MoRhIr₄ [#65] by DFT (r2SCAN) → mean Bader basin volume (Mo) 11.6 Å³, mean Bader basin volume (Rh) 13.4 Å³, mean Bader basin volume (Ir) 15.2 Å³
SrGa₃ [#194] by DFT (r2SCAN) → mean Bader basin volume (Sr) 20.1 Å³, mean Bader basin volume (Ga) 24.3 Å³
Cs4PaO5 [P-1] by DFT (r2SCAN) → mean Bader basin volume (Cs) 34.5 Å³, mean Bader basin volume (Pa) 16.0 Å³, mean Bader basin volume (O) 17.1 Å³
Pd₃SnSb [#8] by DFT (r2SCAN) → mean Bader basin volume (Pd) 18.1 Å³, mean Bader basin volume (Sn) 18.3 Å³, mean Bader basin volume (Sb) 22.9 Å³
SrPd₄B [#62] by DFT (r2SCAN) → mean Bader basin volume (Sr) 17.8 Å³, mean Bader basin volume (Pd) 18.8 Å³, mean Bader basin volume (B) 7.2 Å³
TaCo₄Pd [#216] by DFT (r2SCAN) → mean Bader basin volume (Ta) 13.7 Å³, mean Bader basin volume (Co) 11.3 Å³, mean Bader basin volume (Pd) 16.2 Å³
rock-salt plutonium monotelluride by r2SCAN+rVV10 → mean Bader basin volume (Pu) 23.9 Å³, mean Bader basin volume (Te) 38.4 Å³
C₅H₁₆Cl₂O₉P₂Zn [#2] by r2SCAN+rVV10 → mean Bader basin volume (Zn) 8.7 Å³, mean Bader basin volume (H) 4.9 Å³, mean Bader basin volume (C) 9.1 Å³, mean Bader basin volume (P) 3.4 Å³, mean Bader basin volume (O) 16.0 Å³, mean Bader basin volume (Cl) 28.8 Å³
MnIn₂SnI₆ [#146] by r2SCAN+U+rVV10 → mean Bader basin volume (Mn) 13.7 Å³, mean Bader basin volume (In) 34.9 Å³, mean Bader basin volume (Sn) 24.6 Å³, mean Bader basin volume (I) 48.4 Å³
Ba2MgRh2 [Immm] by DFT (r2SCAN) → mean Bader basin volume (Ba) 27.7 Å³, mean Bader basin volume (Mg) 9.5 Å³, mean Bader basin volume (Rh) 32.3 Å³
C17H13BF2N2O [P-1] by r2SCAN+rVV10 → mean Bader basin volume (C) 10.2 Å³, mean Bader basin volume (H) 6.1 Å³, mean Bader basin volume (B) 1.1 Å³, mean Bader basin volume (O) 14.1 Å³, mean Bader basin volume (N) 14.0 Å³, mean Bader basin volume (F) 15.5 Å³
SbTeAt [#12] by r2SCAN+rVV10 → mean Bader basin volume (Sb) 26.6 Å³, mean Bader basin volume (Te) 37.9 Å³, mean Bader basin volume (At) 46.2 Å³
Cs₂KTlSb₂ [#72] by r2SCAN+rVV10 → mean Bader basin volume (Cs) 44.5 Å³, mean Bader basin volume (K) 22.8 Å³, mean Bader basin volume (Tl) 29.8 Å³, mean Bader basin volume (Sb) 55.8 Å³
CaRuZn₃ [#63] by DFT (r2SCAN) → mean Bader basin volume (Ca) 14.0 Å³, mean Bader basin volume (Ru) 20.8 Å³, mean Bader basin volume (Zn) 17.8 Å³
RbNa₂Si₁₇ [#227] by DFT (r2SCAN) → mean Bader basin volume (Rb) 28.4 Å³, mean Bader basin volume (Na) 9.3 Å³, mean Bader basin volume (Si) 20.8 Å³
Y₃CuAl₃ [#12] by DFT (r2SCAN) → mean Bader basin volume (Y) 18.1 Å³, mean Bader basin volume (Cu) 25.3 Å³, mean Bader basin volume (Al) 26.7 Å³
C₆H₈N₁₀ [#14] by r2SCAN+rVV10 → mean Bader basin volume (C) 5.7 Å³, mean Bader basin volume (H) 3.0 Å³, mean Bader basin volume (N) 16.2 Å³
MnNi5 [Cmmm] by DFT (r2SCAN) → mean Bader basin volume (Mn) 10.0 Å³, mean Bader basin volume (Ni) 11.2 Å³
Ni₃PtSe₈ [#166] by r2SCAN+rVV10 → mean Bader basin volume (Ni) 10.4 Å³, mean Bader basin volume (Pt) 17.2 Å³, mean Bader basin volume (Se) 24.1 Å³
RaAg2SnS4 [I222] by r2SCAN+rVV10 → mean Bader basin volume (Ag) 22.1 Å³, mean Bader basin volume (Ra) 30.1 Å³, mean Bader basin volume (Sn) 17.4 Å³, mean Bader basin volume (S) 28.4 Å³
Zr2Ir2BiSb [Pm] by DFT (r2SCAN) → mean Bader basin volume (Zr) 14.7 Å³, mean Bader basin volume (Ir) 25.4 Å³, mean Bader basin volume (Bi) 25.8 Å³, mean Bader basin volume (Sb) 24.1 Å³
RbTl₂UCl₆ [#146] by r2SCAN+U → mean Bader basin volume (Rb) 28.4 Å³, mean Bader basin volume (Tl) 34.2 Å³, mean Bader basin volume (U) 22.2 Å³, mean Bader basin volume (Cl) 36.5 Å³
PbPdH₂F₈ [#12] by r2SCAN+rVV10 → mean Bader basin volume (Pb) 22.6 Å³, mean Bader basin volume (Pd) 10.4 Å³, mean Bader basin volume (H) 0.8 Å³, mean Bader basin volume (F) 14.2 Å³
Nb₃Te₅ [#1] by r2SCAN+rVV10 → mean Bader basin volume (Nb) 16.2 Å³, mean Bader basin volume (Te) 31.1 Å³
ZrCuP [#187] by DFT (r2SCAN) → mean Bader basin volume (Zr) 14.0 Å³, mean Bader basin volume (Cu) 13.3 Å³, mean Bader basin volume (P) 18.2 Å³
RhIn₅ [#140] by DFT (r2SCAN) → mean Bader basin volume (Rh) 20.7 Å³, mean Bader basin volume (In) 22.9 Å³
MoRhPt6 [C2/m] by DFT (r2SCAN) → mean Bader basin volume (Mo) 11.9 Å³, mean Bader basin volume (Rh) 13.8 Å³, mean Bader basin volume (Pt) 15.8 Å³
Ni₉CuSn₂ [#123] by DFT (r2SCAN) → mean Bader basin volume (Ni) 11.5 Å³, mean Bader basin volume (Cu) 10.7 Å³, mean Bader basin volume (Sn) 14.7 Å³
LaIrSn₅ [#123] by DFT (r2SCAN) → mean Bader basin volume (La) 22.2 Å³, mean Bader basin volume (Ir) 23.8 Å³, mean Bader basin volume (Sn) 25.6 Å³
YAgIn [#194] by DFT (r2SCAN) → mean Bader basin volume (Y) 17.2 Å³, mean Bader basin volume (Ag) 26.0 Å³, mean Bader basin volume (In) 27.3 Å³
CaPd₂In₂ [#129] by DFT (r2SCAN) → mean Bader basin volume (Ca) 15.6 Å³, mean Bader basin volume (Pd) 25.7 Å³, mean Bader basin volume (In) 22.9 Å³
Rb₃AgPd₂F₉ [#164] by DFT (r2SCAN) → mean Bader basin volume (Rb) 24.3 Å³, mean Bader basin volume (Ag) 15.3 Å³, mean Bader basin volume (Pd) 13.5 Å³, mean Bader basin volume (F) 14.1 Å³